Computed values

According to r2SCAN, Ti<sub>5</sub>Tc<sub>2</sub>C<sub>4</sub> in I4/mmm, tetragonal has a volumetric mass density of 6.30 g/cm³, a formation energy ΔE<sub>cp</sub> relative to the most competing phases of 90 meV atom⁻¹, a crystal binding energy relative to isolated atoms of 6.77 eV atom⁻¹ and an electronic density of states at the Fermi level N(E<sub>F</sub>) of 0.44 per eV per atom. At the Boltzmann equation in PET-OMat (on a structure that the potential relaxed and DFT didn't) level, HgZrV<sub>2</sub>O<sub>8</sub> in I-4, tetragonal (temperature: 300) shows a mean LTC at room temperature (phonon Boltzmann equation, machine-learned force field) of 2.00 W/(m·K), a κ<sub>L</sub> along the highest-κ<sub>L</sub> direction (BTE, MLIP, 300 K) of 2.30 W/(m·K), a LTC in the most thermally resistive direction at room temperature from the phonon Boltzmann equation with MLIP force constants of 1.50 W/(m·K), a ratio of largest to smallest principal lattice thermal conductivity at room temperature from the phonon Boltzmann equation with a machine-learnt potential of 1.56, an isotropic average of κ<sub>l</sub> at room temperature in the absence of isotopic disorder (MLFF-based Boltzmann transport calculation) of 2.00 W/(m·K) and an average phonon broadening relative to mode frequency at room temperature from the BTE with a machine-learning force field of 4.9 %.